Simulation summary

When ScIn3N4 [Pm-3m, cubic] is calculated with PET-OMat-S (machine-learned potential), the volume is 13 Å³/atom.
When In3Tl2AlSb6 [C222] is calculated with SevenNet-0 (machine-learned potential), the volume is 36 Å³/atom.